Simulation summary

beta-Li3PO4 [Pmn21], -1.5% biaxial strain in the (100) plane by DFT-PBE => energy relative to the unstrained cell 2.210 meV/atom, mean in-plane stress, positive in tension -2.004 GPa
rhombohedral LaAlO$_3$ [R-3c], +3% uniaxial strain along [0001], other dimensions held by DFT-PBEsol => energy relative to the unstrained cell 11.14 meV/atom, uniaxial stress, positive in tension 11.08 GPa
trigonal PbSiC$_2$ [P3m1], -1.5% biaxial strain in the (10-10) plane by DFT (LDA) => energy relative to the unstrained cell 7.374 meV/atom, mean in-plane stress, positive in tension -5.775 GPa
rhombohedral PbSnAs$_2$ [R3m], +1.6% biaxial strain in the (0001) plane, other dimensions held by SevenNet-l3i5+D3(BJ) (machine-learned potential) => energy relative to the unstrained cell 4.266 meV/atom, mean in-plane stress, positive in tension 1.254 GPa